Computed values

| formula | space group | case | functional | calculated Eg (direct) [eV] | experimental value |
|---|---|---|---|---|---|
| cubic Na3Sb | Fm-3m | ε_biax = +0.75% in the (001) plane | DFT (LDA) | 0.604 | Na3Sb (hexagonal, Na3As type, P63/mmc): band gap 1.1 eV (n-type) |
| Na2LiPO4 | I-42m | - | hybrid DFT (HSE06) | 6.396 | - |